{"compound": "C2H4 on aminated m-HfO2(001) (3.8 bridging NH2 and 3.8 bridging OH per nm²)", "system": "molecular adsorption, coverage 0.95 nm⁻²", "method": "r²SCAN+rVV10", "remark": "the surface is metastable, as it has a lower form", "shortest nonbonded distance from adsorbate C to surface Hf [Å]": 3.45, "largest change in C-C bond length on adsorption [Å]": 0.003, "largest change in C-H bond length on adsorption [Å]": 0.003}
{"compound": "clean (0001) surface of ruthenium", "system": "intact adsorbed SiH2(NEt2)2, adsorbate coverage of 0.63 per nm²", "method": "r²SCAN on r²SCAN+rVV10 geometries", "remark": "at best metastable, as a reacted form is lower", "work function with the adsorbate [eV]": 4.11}
{"compound": "α-cristobalite SiO2(101) at a hydroxyl coverage of 4.9 nm⁻² (one OH per silanol Si)", "system": "reaction O-H* + SiH3Me → O-SiH2Me* + H2 (first ligand exchange), slab area 1.63 nm² per cell", "method": "r²SCAN+rVV10", "remark": "not checked against measurements", "adsorption energy before reaction (negative if bound) [eV]": -0.32, "reaction energy (from the separated reactants to the separated products) [eV]": -0.95, "reaction energy (from the separated reactants to the separated products, at the best site found) [eV]": -1.09, "reaction energy (from the separated reactants to the adsorbed products, before desorption) [eV]": -1.00, "desorption energy of the gaseous product [eV]": 0.05}
{"compound": "ZnO", "system": "In_Zn-V_Zn complex, spin state with total moment 1 μB for defect charge 0 and 0 μB for defect charge -1", "method": "HSE06", "mass-weighted displacement ΔQ between the charge states (0/-1) [amu^½ Å]": 2.44, "largest displacement of an atom between the charge states (0/-1) [Å]": 0.16}
{"compound": "4H-SiC", "space_group": "P6_3mc, hexagonal", "system": "As_Si-Mg_Si complex, most favourable atomic arrangement for each defect charge", "method": "r2SCAN", "remark": "not checked against measurements", "relaxation volume (charge +1, Fermi level at the valence band top) [Å³]": 9.4, "relaxation volume (charge +1, Fermi level at the conduction band bottom) [Å³]": 9.8, "slope of the formation energy with tensile biaxial strain in the (001) plane (charge +1, Fermi level at the valence band top) [meV/%]": -235, "slope of the formation energy with tensile strain under uniaxial stress along [100] (charge +1, Fermi level at the valence band top, minimum over orientations) [meV/%]": -95, "slope of the formation energy with tensile strain under uniaxial stress along [100] (charge +1, Fermi level at the valence band top, maximum over orientations) [meV/%]": -93}
{"compound": "hexagonal La2O3", "system": "point defect Fe_La, charge 0, spin 5/2, about C3v symmetry, nucleus: Fe with 4 O at 1.90 to 1.93 Å, part of the defect and with the most spin", "method": "HSE06", "net spin on the atom (in its Voronoi cell) [electrons]": 4.191, "net s spin on the atom (in its PAW sphere) [electrons]": 0.018, "net p spin on the atom (in its PAW sphere) [electrons]": 0.057, "net d spin on the atom (in its PAW sphere) [electrons]": 4.036}
{"compound": "O vacancy near the interface of nitrided SiO2 on Si0.75Ge0.25(110) strained to Si", "system": "d = 3.4 Å from interface 1 into a-SiO2, local coordination 2 × Si", "method": "TASK", "remark": "one site in one model; shallow levels aren't counted", "stable charge across the gap of Si0.75Ge0.25 [e]": 0.00}
{"compound": "bare α-Al2O3(1-102)", "system": "etch step Cl2(g) → Cl (on 1 Al) + Cl (on 1 O) (Cl2 breaking its Cl-Cl bond), 1.22 nm² cell", "method": "transition-state theory on rev-vdW-DF2//r²SCAN+rVV10", "remark": "not checked against measurements; a lower path may exist", "log10 of the rate of crossing the barrier in s⁻¹ (from the gas at 1 Torr, per free site, 600 °C)": 3.8, "log10 of the rate constant of crossing the barrier in s⁻¹ (from the adsorbed state, 25 °C)": 4.9, "log10 of the rate constant of crossing the barrier in s⁻¹ (from the adsorbed state, 250 °C)": 8.0, "log10 of the rate constant of crossing the barrier in s⁻¹ (from the adsorbed state, 600 °C)": 9.6}
{"compound": "Rh(acac)3(ads) → Rh(CH3C(O)CHC(CH2)O)(acac)2(ads) + H(ads) on O-precovered Rh(211) (5.6 O/nm²)", "system": "1.78 nm² cell, acac: acetylacetonate", "method": "harmonic transition-state theory on RPBE//rev-vdW-DF2", "remark": "any barrier to entering the layer is left out; may be too fast, as any rise to the separated fragments isn't counted", "log10 of the reaction probability per collision from the gas (300 °C, if the layer doesn't block it)": -22.7}
{"compound": "Cl-terminated Si(100)-(2×1) (one Cl per dimer atom)", "system": "P atom (in C4H11O3P; bonded to 3 O and C) of reacted BuPO3H2 (bonded to the surface, from which Cl came loose), adsorbate coverage of 0.42 per nm²", "method": "HSE06 ΔSCF on r²SCAN+rVV10 geometries", "remark": "not checked against measurements; other products may be lower", "core-level P 2p3/2 binding-energy shift (relative to P bonded to 3 O and C in gaseous BuPO3H2) [eV]": 0.94}
{"compound": "initially clean GaAs(110) after adsorption of 5.9 F atoms per nm²", "system": "1.35 nm^2 surface supercell", "method": "r²SCAN+rVV10", "remark": "a rebuilt layer, which a real surface needn't reach; from a provisional projection", "mean ICOHP of the intact back bonds to As before the modification (surface Ga bonded to 1 F of the added atoms) [eV]": -5.17, "mean ICOHP of the intact back bonds to As after the modification (surface Ga bonded to 1 F of the added atoms) [eV]": -5.08}
{"compound": "β-Si3N4(0001) surface with 6.0 OH and 6.0 NH groups per nm²", "system": "N atom (in C11H24N3Zr; bonded to 2 C and Zr; N-C 1.45 Å, N-Zr 2.11 Å) of reacted ZrCp(NMe2)3 (turned into C11H24N3Zr (with H from the slab, on O)), adsorbate coverage of 0.67 per nm²", "method": "r²SCAN+rVV10", "remark": "the surface is metastable, as it has a lower form; other products may be lower", "height above the adsorbate-free surface's top heavy atom [Å]": 3.9}
{"compound": "P on Si's site near the interface of SiO2 on Si(001) (model 3)", "system": "located in Si, interface 1 at a distance of 3.4 Å", "method": "HSE06", "remark": "one site in one model; this method missed its lab check", "transition level above valence band of Si (+1/0) [eV]": 1.08}
{"compound": "gaseous IrCp(OH2)", "system": "name: aqua(cyclopentadienyl)iridium", "method": "binary-encounter-Bethe (BEB) theory on Hartree-Fock orbitals with an ωB97M-V threshold", "remark": "not checked against measurements; a ground state's spin is unsure", "total electron-impact ionization cross section at 8 eV [Å²]": 0.699, "total electron-impact ionization cross section at 10 eV [Å²]": 1.85}
{"compound": "InGaAs2", "system": "struck In lattice atom, CuAu-ordered ZB, knock-on atom with 4 As neighbours, 144-atom box at 0 K, near-[100] recoil (≈3° off), 56° off the nearest bond, undeflected path passing 1.9 Å from the As atom 4.5 Å ahead, single 18.8 eV recoil run", "method": "PBEsol on r²SCAN geometries", "remark": "not checked against measurements", "energy stored in the relaxed damage [eV]": 4.45}